DFT results

Ir₇Fe in I4/mmm, substitutional manganese impurity at the iron site, 1-in-4 replacement | PBEsol | density of states within about 0.4 eV of the Fermi level: 0.948 states/eV per atom | spin polarisation near the Fermi level: -2.30 % | largest spin moment on one atom: 2.772 μB
Nb3Ir in Pm-3n, Sb substituting for Ir, 1 in 8 | r2SCAN | density of states within about 0.4 eV of the Fermi level: 0.735 states/eV per atom
Ba2Pt3PdGa4 in C222, neutral Pd-on-Ga antisite (site 1 of 3), 30-atom cell | HSE06 | density of states within about 0.4 eV of the Fermi level: 0.413 states/eV per atom
SnIn₃Cu₄ in Pmm2 | HSE06 | density of states within about 0.4 eV of the Fermi level: 0.271 states/eV per atom
CuPtFe in Imm2, neutral platinum vacancy, supercell size: 27 atoms | PBEsol | density of states within about 0.4 eV of the Fermi level: 0.637 states/eV per atom | spin polarisation near the Fermi level: -46.31 % | net spin moment of the cell: 29.07 μB | largest spin moment on one atom: 2.984 μB
Au₂Pd₂Mo in P3̄m1, neutral molybdenum vacancy, supercell size: 35 atoms | TM | density of states within about 0.4 eV of the Fermi level: 0.592 states/eV per atom
alpha-Sn in Fd3̄m, niobium on a lattice site, dopant: Nb, 6.25% | vdW-DF3-opt1 | density of states within about 0.4 eV of the Fermi level: 0.439 states/eV per atom
Ag₂₅Ge₂ in R3̄m, distant pair | LDA (remark: doubtful) | density of states within about 0.4 eV of the Fermi level: 0.243 states/eV per atom
Ti₈C₄O₃ in C2/m | r2SCAN | density of states within about 0.4 eV of the Fermi level: 0.411 states/eV per atom
HfZr2TaSe8 in C2/m | mBEEF | density of states within about 0.4 eV of the Fermi level: 0.292 states/eV per atom
Ta₃B₂ in P4/mbm, substitutional antimony impurity at the tantalum site (12-fold site), 1-in-18 replacement | HSE12s | density of states within about 0.4 eV of the Fermi level: 0.235 states/eV per atom
ScTe in P6₃/mmc, substitutional zirconium impurity at the scandium site, 1-in-16 replacement | PBEsol | density of states within about 0.4 eV of the Fermi level: 0.687 states/eV per atom